Calculated properties

compound & system & method & remark & result \\
\hline
reaction of Si(GeH$_{3}$)$_{2}$(OH)–GeH$_{3}$ (model compound for SiGe) with HF and the H$_{3}$O⁺ ion that cleaves the Si–Ge linkage in water & 3 additional explicit water molecules, 1 M preassociated etchant, associative pathway & ωB97M-V/C-PCM//B3LYP-D4 & this method missed its lab check; ωB97M-V's barriers for Ge and SiGe are far above those from measured etch rates & Gibbs energy barrier at 25 °C (largest rise from the reactants or any minimum reached first) 127.7 kJ/mol; log10 of the Eyring rate per bond in s⁻¹ (25 °C, 1 mol/L of preassociated etchant) -9.6 \\
the aqueous oxidation of the Si-Si bond of SiF3-Si(SiH3)2GeH3 (a cluster model of SiGe) by HO2⁻ & 3 further explicit waters, etchant at 1 mol/L, an alternative to the lowest path found, multistep oxidation & PBE0-D3(BJ)/SMD//B3LYP-D4 & this method missed its lab check; rough, as a constrained structure stands in for a saddle & Gibbs energy barrier at 25 °C (largest rise from the reactants or any minimum reached first) 72.2 kJ/mol \\
aqueous cleavage of the Si-Ge bond of SiH-Ge at a corner of a ten-atom cage cut from silicon and capped with H, as on a (111) face, with Si elsewhere (a cluster model of SiGe) by HF & 3 additional explicit H₂O, etchant at 1 mol L⁻¹, associative reaction path & r2SCAN-D4/SMD//B3LYP-D4 & this method missed its lab check; rough, as its top isn't a saddle; ωB97M-V's barriers for Ge and SiGe are far above those from measured etch rates & Gibbs energy barrier at 25 °C (largest rise from the reactants or any minimum reached first) 113.4 kJ/mol; log10 of the Eyring rate per bond in s⁻¹ (25 °C, 1 mol/L of etchant) -7.1 \\
breaking of the Si–N bond in the SiCN model compound Si(CH$_{3}$)(NH$_{2}$)$_{2}$-NHSiH$_{3}$ by HF combined with HCl under aqueous conditions & 3 additional explicit water molecules, 1 M preassociated etchant, associative pathway & LC-ωPBE-D3(BJ)/SMD//B3LYP-D4 & this method missed its lab check; probably overstates the barrier, as another protonated group would leave first; ωB97M-V's Si-N barriers are far below those from measured etch rates & Gibbs energy barrier at 25 °C (largest rise from the reactants or any minimum reached first) 54.6 kJ/mol; log10 of the Eyring rate per bond in s⁻¹ (25 °C, 1 mol/L of preassociated etchant) 3.2 \\
aqueous cleavage of the Sn-O bond of Sn(OH)3-OIn(OH)2(H2O) (a cluster model of an oxide of In, Ga, Zn or Sn, such as IGZO or ITO) by F⁻ & 3 additional explicit water molecules, 1 M etchant, pathway in which the metal first binds the incoming group & ωB97M-V/C-PCM//B3LYP-D4 & this method missed its lab check; the metal has fewer neighbors than in many solids, so may react far more easily than its film; the metal may hold too few waters; ωB97M-V's barriers on metals are below measured ones; forms with a further bridge, which can be much lower, were left out & Gibbs energy barrier at 25 °C (largest rise from the reactants or any minimum reached first) 53.6 kJ/mol; log10 of the Eyring rate per bond in s⁻¹ (25 °C, 1 mol/L of etchant) 3.4 \\
In–N bond cleavage in InF$_{2}$(H$_{2}$O)-NHIn(OH)$_{2}$(H$_{2}$O) (a cluster model of InN) by HF$_{2}$⁻ in aqueous solution & 3 additional explicit waters, etchant concentration 1 mol L⁻¹, via initial coordination of the entering ligand to the metal, not the lowest route located & r2SCAN-D4/SMD//B3LYP-D4 & this method missed its lab check; the metal has fewer neighbors than in many solids, so may react far more easily than its film; the metal may hold too few waters; ωB97M-V's barriers on metals are below measured ones; forms with a further bridge, which can be much lower, were left out & Gibbs energy barrier at 25 °C (largest rise from the reactants or any minimum reached first) 72.6 kJ/mol \\
the aqueous oxidation of the Si-H bond of SiH2(NH2)-H (a cluster model of hydrogen-rich nitride or polysilazane) by HO2⁻ & 3 further explicit waters, etchant at 1 mol/L, an alternative to the lowest path found, multistep oxidation & DLPNO-CCSD(T)/CBS//B3LYP-D4 plus ωB97M-V/SMD solvation & this method missed its lab check; rough, as a constrained structure stands in for a saddle & Gibbs energy barrier at 25 °C (largest rise from the reactants or any minimum reached first) 71.2 kJ/mol \\
reaction in which water, assisted by HF, cleaves the B–F bond of [BF$_{3}$-F]⁻ in aqueous solution & with 3 extra water molecules treated explicitly, 1 mol L⁻¹ etchant, direct pathway involving no adduct & ωB97M-V/C-PCM//B3LYP-D4 & this method missed its lab check & Gibbs energy barrier at 25 °C (largest rise from the reactants or any minimum reached first) 139.8 kJ/mol; log10 of the Eyring rate per bond in s⁻¹ (25 °C, 1 mol/L of etchant) -11.7 \\
aqueous cleavage of the Ti-O bond of Ti(OH)$_{3}$-OSi(OH)$_{3}$ (a cluster model of a silicate of Ti) by acid hydrolysis with H$_{3}$O⁺ & hydrolytic pathway, 1 M etchant, 3 added explicit waters & ωB97M-V/SMD//B3LYP-D4 & this method missed its lab check; the metal has fewer neighbors than in many solids, so may react far more easily than its film; the metal may hold too few waters; ωB97M-V's barriers on metals are below measured ones; forms with a further bridge, which can be much lower, were left out & Gibbs energy barrier at 25 °C (largest rise from the reactants or any minimum reached first) 33.8 kJ/mol; log10 of the Eyring rate per bond in s⁻¹ (25 °C, 1 mol/L of etchant) 6.9 \\
the aqueous cleavage of the Zn-O bond of Zn(OH)(H2O)2-OIn(OH)2(H2O) (a cluster model of an oxide of In, Ga, Zn or Sn, such as IGZO or ITO) by HF2⁻ & 3 further explicit waters, etchant at 1 mol/L, a path on which the metal first binds the new group & LC-ωPBE-D3(BJ)/SMD//B3LYP-D4 & this method missed its lab check; the metal has fewer neighbors than in many solids, so may react far more easily than its film; the metal may hold too few waters; ωB97M-V's barriers on metals are below measured ones; forms with a further bridge, which can be much lower, were left out & Gibbs energy barrier at 25 °C (largest rise from the reactants or any minimum reached first, even off the path) 31.9 kJ/mol; log10 of the Eyring rate per bond in s⁻¹ (25 °C, 1 mol/L of etchant) 7.2 \\
HF$_{2}$⁻-mediated Si–N bond breaking in the SiF$_{3}$-N(SiH$_{3}$)$_{2}$ cluster model of silicon nitride in water & explicit solvation by 4 further H2O, 1 mol dm⁻³ etchant, associative mechanism as an alternative to the lowest route found & PBE0-D3(BJ)/SMD//B3LYP-D4 & this method missed its lab check; ωB97M-V's Si-N barriers are far below those from measured etch rates & Gibbs energy barrier at 25 °C (largest rise from the reactants or any minimum reached first) 36.9 kJ/mol \\
the aqueous cleavage of the Si-Si bond of Si(SiH3)F2-SiH3 (a cluster model of silicon) by F⁻ & no further explicit waters, etchant at 1 mol/L, associative path & DLPNO-CCSD(T)/CBS//B3LYP-D4 plus ωB97M-V/SMD solvation & this method missed its lab check; rough, as its top isn't a saddle; with so few waters the barrier may be far off & Gibbs energy barrier at 25 °C (largest rise from the reactants or any minimum reached first) 61.7 kJ/mol; log10 of the Eyring rate per bond in s⁻¹ (25 °C, 1 mol/L of etchant) 2.0 \\
Ge–Si bond cleavage in GeH$_{2}$F-SiH$_{3}$ (a cluster model of SiGe) by HF$_{2}$⁻ in aqueous solution & +3 explicit H2O, 1 M etchant, associative route, 2nd alternative to the lowest route found & PBE0-D3(BJ)/SMD//B3LYP-D4 & this method missed its lab check; rough, as a constrained structure stands in for a saddle; ωB97M-V's barriers for Ge and SiGe are far above those from measured etch rates & Gibbs energy barrier at 25 °C (largest rise from the reactants or any minimum reached first) 153.5 kJ/mol \\
oxidative attack of H$_{2}$O$_{2}$ together with NH$_{3}$ on the Si–Si bond of the silicon model cluster SiH(SiH$_{3}$)F-SiH$_{3}$ in water & 1 mol dm⁻³ preassociated etchant, 3 further water molecules treated explicitly, oxidation in more than one elementary step & LC-ωPBE-D3(BJ)/SMD//B3LYP-D4 & this method missed its lab check & Gibbs energy barrier at 25 °C (largest rise from the reactants or any minimum reached first) 57.9 kJ/mol; log10 of the Eyring rate per bond in s⁻¹ (25 °C, 1 mol/L of preassociated etchant) 2.6 \\
wet-etch step in which aqueous H$_{2}$O$_{2}$ breaks the Zr-O bond of the ZrO$_{2}$ cluster model Zr(OH)$_{3}$-OZr(OH)$_{3}$ while keeping its own O-O bond & 3 additional explicit water molecules, 1 M etchant, pathway in which the metal first binds the incoming group & LC-ωPBE-D3(BJ)/SMD//B3LYP-D4 & this method missed its lab check; the metal has fewer neighbors than in many solids, so may react far more easily than its film; the metal may hold too few waters; ωB97M-V's barriers on metals are below measured ones; forms with a further bridge, which can be much lower, were left out & Gibbs energy barrier at 25 °C (largest rise from the reactants or any minimum reached first) 53.6 kJ/mol; log10 of the Eyring rate per bond in s⁻¹ (25 °C, 1 mol/L of etchant) 3.4 \\
Ge–Ge bond oxidation in GeH(OH)$_{2}$-GeH$_{3}$ (a germanium cluster model) by H$_{2}$SO$_{5}$ in aqueous solution & 3 additional explicit waters, 1 M preassociated etchant, alternative (not the lowest) path, multistep oxidation & ωB97M-V/SMD//B3LYP-D4 & this method missed its lab check; probably too high, as this functional overestimates saddles with a long O-O bond; ωB97M-V's barriers for Ge and SiGe are far above those from measured etch rates & Gibbs energy barrier at 25 °C (largest rise from the reactants or any minimum reached first) 100.0 kJ/mol \\
the aqueous cleavage of the Si-O bond of Si(OSiH3)2(OH)-OH (a cluster model of SiO2) by H2F3⁻ & 3 further explicit waters, etchant at 1 mol/L, associative path & ωB97M-V/C-PCM//B3LYP-D4 & this method missed its lab check & Gibbs energy barrier at 25 °C (largest rise from the reactants or any minimum reached first) 49.1 kJ/mol; log10 of the Eyring rate per bond in s⁻¹ (25 °C, 1 mol/L of etchant) 4.2 \\
the aqueous cleavage of the Si-O bond of Si(OSi(OH)3)2(OH)-OSi(OH)3 (a cluster model of SiO2) by water (helped by H3PO4) & 3 further explicit waters, etchant at 1 mol/L, associative path & LC-ωPBE-D3(BJ)/SMD//B3LYP-D4 & this method missed its lab check & Gibbs energy barrier at 25 °C (largest rise from the reactants or any minimum reached first) 78.4 kJ/mol; log10 of the Eyring rate per bond in s⁻¹ (25 °C, 1 mol/L of etchant) -0.9 \\
Si-N cleavage reaction in the SiN_x wet etch by aqueous HF (model cluster Si(OH)$_{3}$-NH$_{2}$) & no extra explicit H2O, [etchant] = 1 M, associative mechanism & PBE0-D3(BJ)/SMD//B3LYP-D4 & this method missed its lab check; ωB97M-V's Si-N barriers are far below those from measured etch rates & Gibbs energy barrier at 25 °C (largest rise from the reactants or any minimum reached first) 24.1 kJ/mol; log10 of the Eyring rate per bond in s⁻¹ (25 °C, 1 mol/L of etchant) 8.6 \\
the aqueous cleavage of the Si-Br bond of SiH3-Br by HF2⁻ & 3 further explicit waters, etchant at 1 mol/L, associative path & DLPNO-CCSD(T)/CBS//B3LYP-D4 plus ωB97M-V/SMD solvation & this method missed its lab check; rough, as its top isn't a saddle & Gibbs energy barrier at 25 °C (largest rise from the reactants or any minimum reached first) 23.8 kJ/mol; log10 of the Eyring rate per bond in s⁻¹ (25 °C, 1 mol/L of etchant) 8.6 \\
reaction SiF$_{3}$-OHf(OH)$_{3}$ + H2O (aqueous Si–O cleavage, Hf silicate cluster model) & extra explicit H2O: 3, medium: pure water, mechanism: associative & ωB97M-V/C-PCM//B3LYP-D4 & this method missed its lab check; the metal has fewer neighbors than in many solids, so may react far more easily than its film; the metal may hold too few waters; forms with a further bridge, which can be much lower, were left out & Gibbs energy barrier at 25 °C (largest rise from the reactants or any minimum reached first) 50.5 kJ/mol; log10 of the Eyring rate per bond in s⁻¹ (25 °C, in pure water) 4.0 \\
aqueous F⁻ attack on the Si-H bond of Si(SiH$_{3}$)F$_{2}$-H, a cluster model of silicon, in the presence of NH$_{4}$⁺ & 3 extra explicit H2O, [preassociated etchant] = 1 M, associative alternative to the lowest-energy path found & ωB97M-V/C-PCM//B3LYP-D4 & this method missed its lab check; rough, as a constrained structure stands in for a saddle & Gibbs energy barrier at 25 °C (largest rise from the reactants or any minimum reached first) 88.0 kJ/mol \\
the aqueous oxidation of the Si-Ge bond of SiH2(GeH3)-GeH3 (a cluster model of SiGe) by HO2⁻ & no further explicit waters, etchant at 1 mol/L, an alternative to the lowest path found, multistep oxidation & LC-ωPBE-D3(BJ)/SMD//B3LYP-D4 & this method missed its lab check; rough, as a constrained structure stands in for a saddle; with so few waters the barrier may be far off; ωB97M-V's barriers for Ge and SiGe are far above those from measured etch rates & Gibbs energy barrier at 25 °C (largest rise from the reactants or any minimum reached first) 68.4 kJ/mol \\
OH⁻ cleavage of Si-O in Si(CH$_{2}$CH$_{2}$CF$_{3}$)(OH)$_{2}$-OSiH$_{3}$(aq), a cluster model of a low-κ film or a silane monolayer & 3 additional explicit H₂O, etchant at 1 mol L⁻¹, associative reaction path & ωB97M-V/C-PCM//B3LYP-D4 & this method missed its lab check & Gibbs energy barrier at 25 °C (largest rise from the reactants or any minimum reached first) 49.2 kJ/mol; log10 of the Eyring rate per bond in s⁻¹ (25 °C, 1 mol/L of etchant) 4.2 \\